Q: What does PBEsol give for Mg2SiGeBi4 (I-4, no. 82) (cell parameters taken from Mg2SiGeSb4) (remark: without LO-TO splitting)?
A: The highest-frequency Γ mode without LO–TO splitting is 327 1/cm.

Q: What does PBEsol give for Ga5PAs3Sb (R3m, no. 160) (remark: without LO-TO splitting)?
A: The highest-frequency Γ mode without LO–TO splitting is 348 1/cm.

Task: estimate the r2SCAN result for In2Ga4NP4As (P1, no. 1) (+1% biaxial strain parallel to (100), zero out-of-plane strain) (remark: without LO-TO splitting).
Answer: highest-frequency Γ mode without LO–TO splitting 526 1/cm

Q: What does PBEsol give for Fe5NiGa2 (I4/mmm, no. 139) (-3% biaxial strain parallel to (100), zero out-of-plane strain) (remark: without LO-TO splitting)?
A: The highest-frequency Γ mode without LO–TO splitting is 358 1/cm.

Q: What does r2SCAN give for BaPtGa3 (I4mm, no. 107) (remark: without LO-TO splitting)?
A: The highest-frequency Γ mode without LO–TO splitting is 177 1/cm.

Task: estimate the PBEsol result for TiTa2WN4 (P3m1, no. 156) (remark: without LO-TO splitting).
Answer: highest-frequency Γ mode without LO–TO splitting 638 1/cm

Q: What does PBEsol give for Cd3Mn2SeTe4 (I-4m2, no. 119) (cell parameters taken from Cd3Zn2SeTe4) (remark: without LO-TO splitting)?
A: The highest-frequency Γ mode without LO–TO splitting is 216 1/cm.

Task: estimate the PET-OMat-S (machine-learned potential) result for Pb2Sn2SSe3 (Pmm2) (+0.75% uniaxial strain along [010]) (remark: without LO-TO splitting).
Answer: highest-frequency Γ mode without LO–TO splitting 183 1/cm